DFT results

La2C2Te (Cmcm, orthorhombic) / r²SCAN+rVV10 / E_f: -1.00 eV atom⁻¹
LiZnGa9TeO18 (P3) / r²SCAN / calculated density: 6.31 g/cm^3 / energy relative to competing phases: 58 meV atom⁻¹ / atomisation energy per atom: 4.65 eV atom⁻¹